{"formula": "PtLi2S2", "sg": "Cmc2_1, #36", "xc": "TASK", "effective mass of electrons [m_0]": 0.70}
{"formula": "Ca2AsF", "sg": "Pmmn, #59", "xc": "r2SCAN+D4", "effective mass of electrons [m_0]": 0.32}
{"formula": "MgSr5Se5S", "sg": "Cm, #8", "xc": "DFT (PBEsol)", "remark": "doubtful", "effective mass of electrons [m_0]": 0.39}
{"formula": "NbTa2Se6H3", "sg": "Cm, #8", "xc": "TASK", "remark": "doubtful", "effective mass of electrons [m_0]": 1.00}
{"formula": "AuCs3Cl2", "sg": "I4/mmm, #139", "xc": "mBEEF", "effective mass of electrons [m_0]": 0.51}
{"formula": "InCdPSe", "sg": "R3m, #160", "xc": "MVS", "effective mass of electrons [m_0]": 0.13}
{"formula": "AuCs3Br2", "sg": "I4/mmm, #139", "xc": "N12", "effective mass of electrons [m_0]": 0.51}
{"formula": "SrSbS2Cl", "sg": "C2/m, #12", "xc": "DFT (r2SCAN)", "remark": "doubtful", "effective mass of electrons [m_0]": 0.42}
{"formula": "Al2SeSI2", "sg": "P-1, #2", "xc": "BEEF-vdW", "remark": "doubtful", "effective mass of electrons [m_0]": 0.57}
{"formula": "BiCa4Te2Br", "sg": "I4/mmm, #139", "xc": "BEEF-vdW", "remark": "doubtful", "effective mass of electrons [m_0]": 0.42}
{"formula": "PtPdBa2Te2", "sg": "Pc, #7", "xc": "HISS", "effective mass of electrons [m_0]": 0.16}
{"formula": "PbCd2S2Te", "sg": "P3m1, #156", "xc": "MS1", "effective mass of electrons [m_0]": 0.28}
{"formula": "PbZn3Se2Te2", "sg": "Cm", "xc": "DFT (r2SCAN)", "effective mass of electrons [m_0]": 0.19}
{"formula": "Al4In3P4As3", "sg": "R3m, #160", "xc": "hybrid DFT (HSE06)", "effective mass of electrons [m_0]": 0.35}
{"formula": "In2CaO4", "sg": "P2_1/m, #11", "xc": "r2SCAN+D3(BJ)", "effective mass of electrons [m_0]": 0.33}
{"formula": "Sn6SSeTe4", "sg": "P3m1, #156", "xc": "vdW-DF-cx", "remark": "doubtful: the gap is so narrow that the bands may be inverted", "effective mass of electrons [m_0]": 0.17}